DFT results

When Rb$_2$ZnPu$_3$O$_{12}$ (R$\bar{3}$m, no. 166) is calculated with r2SCAN, the electron effective mass is 27.00 m_e.

We ran r2SCAN+rVV10 on Sr(NH$_3$)$_2$I$_2$ (C2/m, no. 12) and found that its electron effective mass is 0.39 m_e.

When C$_8$H$_2$Cl$_5$N (P2$_1$/m, no. 11) is calculated with r2SCAN+rVV10, the electron effective mass is 3.10 m_e.

When YHfF7 (P21) is calculated with r2SCAN, the electron effective mass is 2.20 m_e.

When Fr$_3$Mg$_2$H$_7$ (I4/mmm, no. 139) is calculated with r2SCAN, the electron effective mass is 0.71 m_e.

When C$_{15}$H$_{13}$KN$_2$OS$_2$ (P$\bar{1}$, no. 2) is calculated with r2SCAN+rVV10, the electron effective mass is 5.20 m_e.

When Rb$_2$KAmCl$_6$ (R$\bar{3}$m, no. 166) is calculated with r2SCAN+rVV10, the electron effective mass is 24.00 m_e.

When LiAgPuO$_4$ (Imma, no. 74) is calculated with r2SCAN, the electron effective mass is 9.20 m_e.